First-principles data

When SnAuCu4 [C2, monoclinic] is calculated with HISS (remark: doubtful), the ΔH_mix relative to Au5Sn (R32) and Cu5Sn (R32) is -36.59 meV per atom.